{"formula": "hexagonal RuHfSi", "sg": "P6̄2m, No. 189", "xc": "r2SCAN meta-GGA", "magnetic moment per atom [μ_B/atom]": 0.00}
{"formula": "hexagonal Al₄SiC₄", "xc": "r2SCAN meta-GGA", "magnetic moment per atom [μ_B/atom]": 0.00}
{"formula": "LiAu2As", "sg": "C2", "xc": "r2SCAN meta-GGA", "magnetic moment per atom [μ_B/atom]": 0.00}
{"formula": "monoclinic CeCs₂Cl₄F₂", "sg": "C2/m, No. 12", "xc": "r2SCAN+rVV10", "magnetic moment per atom [μ_B/atom]": 0.00}